monoclinic Ti2NbC2 [C2/c, no. 15] was studied in DFT (r2SCAN), where its density equals 5.63 g/cm³, its energy above competing phases equals 62 meV/atom, its cohesive energy equals 6.98 eV/atom and its states at Fermi level equals 0.45 per eV per atom.
tetragonal ordered Cd0.5Zn0.5S2 [P-4, no. 81] was studied in DFT (r2SCAN), where its volume equals 21.8 Å³ per atom.
Within DFT (r2SCAN), rhombohedral CaYPS [R3m, no. 160] (carriers: holes, per-atom: 0.1) is found to have a superconducting temperature with 0.1 holes per atom in r2SCAN of 0.0 K, a superconducting temperature by anisotropic theory with 0.1 holes per atom in r2SCAN of 0.0 K, an electron-phonon coupling λ with 0.1 holes per atom in r2SCAN of 0.29 and a logarithmic mean energy of the phonons that couple with 0.1 holes per atom in r2SCAN of 16.1 meV.
A (310) slab of cubic Th3N4 [I-43d, no. 220] was studied in DFT (r2SCAN), where its surface energy equals 1.36 J/m².
monoclinic ordered RbBr0.5Cl2.5 [P21/m, no. 11] was studied in DFT (r2SCAN), where its density equals 2.85 g/cm³, its energy above competing phases equals -2 meV/atom and its cohesive energy equals 2.39 eV/atom.
A (112) slab of tetragonal ScHfCu4 [P4/mmm, no. 123] was studied in DFT-PBEsol, where its work function equals 3.26 eV.
Within MPB, on r²SCAN with the gap of HSE06, tetragonal MgBe3SiN4 [P42/m, no. 84] is found to have a shortest wavelength at which a waveguide's dispersion is anomalous of 516 nm.
rhombohedral As2S3 [R-3m, no. 166] was studied in r²SCAN+rVV10, where its bulk modulus equals 42 GPa. Experimentally, As2S3 (amorphous) has a bulk modulus of 13 GPa.
Within r²SCAN+rVV10, from the optical spectrum, Ni2RhIr2 [C2/m] (wavelength: 633, thickness: 10) is found to have a plasma energy of the free electrons of 4.38 eV.
Within DFT-PBEsol, hexagonal LuHfPbC [P63mc, no. 186] is found to have a magnetic moment of 0.00 μB per atom.
trigonal Be6Al4Si8C11N4 [P3m1, no. 156] was studied in DD-r²SCANH, where its excess of the least direct gap over the band gap by DD-r2SCANH equals 1.54 eV.
trigonal CuScTe2 [P3m1, no. 156] was studied in hybrid DFT (HSE06), where its computed band gap equals 1.00 eV.
Within vdW-DF-cx, tetragonal RhTe [P4/nmm, no. 129] is found to have a magnetic moment of 0.00 μB per atom.
The (10-11) surface of TlBiTe2 [P63/mmc] was studied in r²SCAN+rVV10, where its surface energy equals 0.40 J/m².
tetragonal LaCu9Zn4 [I4/mcm, no. 140] was studied in DFT (r2SCAN), where its density equals 8.18 g/cm³, its energy above competing phases equals -3 meV/atom, its cohesive energy equals 3.37 eV/atom and its states at Fermi level equals 0.46 per eV per atom.
Within r²SCAN+rVV10, ZnBiSb [P41212] is found to have a shear modulus of 19 GPa and a Young's modulus of 50 GPa.
monoclinic Sc5ZrN6 [C2/m, no. 12] was studied in DFT (r2SCAN), where its magnetic moment equals 0.00 μB per atom.
Within DFT-PBEsol, tetragonal Zr4NbGe2Si [I4/mcm, no. 140] is found to have a magnetic moment of 0.00 μB per atom.
Cd2B9N9 [P2/m] (wavelength: 633, thickness: 10) was studied in r²SCAN, for the best-conducting or the mean polarisation, where its energy of the lowest plasmon for the best-conducting or the mean polarisation equals 2.66 eV.
IrAlSi6 [R-3m] was studied in DFT (r2SCAN), where its shear modulus equals 56 GPa and its Young's modulus equals 142 GPa.
Within r²SCAN+rVV10 with the gap of HSE06, with independent particles, B8AsP [R3m] is found to have a highest principal long-wave refractive index of 2.79 and an energy of the single oscillator that stands for its dispersion of 6.8 eV.
orthorhombic ordered Hg0.5Zn0.5Te [Pna21, no. 33] was studied in AMSET without the carriers' screening of phonons (r²SCAN's bands fitted to HSE06's, with spin-orbit coupling), where its mobility of holes at 600 K by AMSET equals 20 cm²/(V s), its peak power factor with holes at 600 K by AMSET equals 9.7 μW/(cm K²), its Seebeck coefficient with 10¹⁹ holes per cm³ at 600 K by AMSET equals 362 μV/K, its peak figure of merit with holes at 600 K for an assumed lattice equals 0.41, its mobility of holes at 600 K by AMSET along the second-best axis equals 21 cm²/(V s) and its rate at which polar phonons scatter holes in the pure crystal at 600 K equals 138.7 per ps.
Within DFT (r2SCAN), orthorhombic NaCd12In [Ima2, no. 46] is found to have a density of 7.41 g/cm³, an energy above competing phases of 21 meV/atom, a cohesive energy of 1.20 eV/atom and a states at Fermi level of 0.17 per eV per atom.
hexagonal Ta2PtC [P63/mmc, no. 194] was studied in DFT (r2SCAN), where its magnetic moment equals 0.00 μB per atom.